optB88-vdW//rev-vdW-DF2 run on Al(CH3)2Cl* + CuCl* → Al(CH3)2Cl2* + Cu* on Al/Cu-terminated η2-CuAl(001) (b < c < a setting) (remark: the same calculation in rev-vdW-DF2 missed its lab check) finished: activation barrier from the separately adsorbed reactants = 0.84 eV